Computed values

1. InN(10-10) surface without adsorbates, reaction GeH4(g) → GeH3* + H* (dissociative adsorption; GeH3 goes to the In atom and H to the N atom) at two bonded surface atoms (bare In and bare N), surface cell area 1.61 nm²: r2SCAN+rVV10 length of the new Ge-In bond in the product 2.59 Å, length of the new H-N bond in the product 1.02 Å